Calculated properties

With DFT (r2SCAN), we obtain for Tl3InSc4O8 [Pm] a hole mass (harmonic mean over directions) of 2.335 m_e and an energy of mixing from TlScO2 and InScO2 in the Ima2 structure of -1.328 meV/atom.
Calculations on Ni3PdGe4 [Cc] with MACE-MPA-0 (machine-learned potential) yield a volume of 14 Å³ per atom.
With r²SCAN+D4, we obtain for a neutral Te interstitial in CsLuTe2 [R-3m] (28-atom cell, from the pure elements) a formation energy of 1.8 eV.
With WC, we obtain for substitutional gallium (GaSi) in elemental silicon-III (1 in 64) (remark: doubtful: it includes the strain energy of another functional's geometry) a substitution energy of 0.3 eV.